B3AlP2As2 [Cm], (010) surface, 3.4 Å film by DFT-PBEsol => mean NN distance 1.956 Å, film thickness measured between the outermost atomic centers 2.739 Å, minimum nearest-neighbour distance 1.841 Å